DFT results

AlIn5P6 (P-31m) by PET-OMat-S (machine-learned potential) (remark: doubtful: the cell and its end members may not have kept one structure) -> energy of mixing from AlP and InP in the P63/mmc structure 29.27 meV/atom